According to r2SCAN, an O atom (of a hydroxyl; neighbours Ga at 1.88 Å (which has 4 O), Zn at 2.09 Å (4 O), Zn at 2.39 Å (4 O); H at 0.974 Å; 0.97 Å from the defect) at interstitial H (charge +1; as a hydroxyl; nearest metals Zn at 2.6 Å, Ga at 2.6 Å, Zn at 2.7 Å, In at 2.8 Å and In at 3.2 Å) in InGaZnO4 (amorphous, quench rate = 3 K/ps) (remark: not checked against measurements; a learned potential made the glass; includes a lasting rearrangement of the glass; without the cell's charged background, about 0.2 eV higher per unit of positive charge; with the core hole its sign may differ) has an initial-state O 1s binding-energy shift (relative to its element's mean in the defect-free film) of 0.93 eV and an initial-state O 1s binding-energy shift (relative to the same atom without the defect) of 1.41 eV.